| crystal | symmetry | system | functional | remark | result |
|---|---|---|---|---|---|
| B1 InAs | - | neutral Fe in an interstitial position (Fe_i), cell size N_atoms = 32 | r2SCAN | - | largest shift of a host atom 0.289 Å |
| LaYSn2 | Pm, #6 | - | r²SCAN+SOC | - | density of states within about 0.4 eV of the Fermi level 0.624 states/eV per atom; energy of mixing from LaSn and YSn in the Cmcm structure 26.06 meV/atom |
| Zr4Al | I4/m, #87 | - | r2SCAN | - | lattice constant a 7.082 Å; lattice constant c 4.321 Å; density 6.004 g/cm³; mean distance to the nearest neighbour 3.028 Å; shortest distance between two atoms 3.010 Å |
| In7P5Sb2 | R3m, #160 | neutral In vacancy defect (Vac_In) (site 2 of 7), 42-atom cell, chemical potentials of the pure elements | optB88-vdW | doubtful: it includes the strain energy of another functional's geometry | formation energy 3.5 eV |
| IrPt2CuAl8 | C222, #21 | neutral Cu-on-Al antisite (Cu_Al) (next to 11 Al, 2 Cu and 2 Pt), cell size N_atoms = 36 | PBEsol | - | density of states within about 0.4 eV of the Fermi level 0.399 states/eV per atom |
| orthorhombic MnCoGe(010) surface | - | film thickness 5.6 Å | r2SCAN | - | work function 4.6 eV |
| ordered CdSe0.25Te0.75 | Pm, #6 | neutral Cd-on-Te antisite (Cd_Te) (site 3 of 6), cell size N_atoms = 32 | r2SCAN | - | calculated widest gap near the Fermi level 0.718 eV; calculated gap between filled and empty levels 0.020 eV |
| monoclinic LiBaPO4 | - | Si substituting for P (Si_P), substituted fraction x = 1/6 | optB88-vdW | - | net spin moment of the cell 1 μB; largest spin moment on one atom 0.464 μB |